First-principles data

We ran LDA on an antimony atom occupying a cadmium lattice site (Sb_Cd) in rock-salt CdO (1 in 16) and found that its lattice constant a is 4.672 Å, its mean distance from the doped site to its 6 nearest neighbours is 2.312 Å and its change in volume per atom is 2.087 %.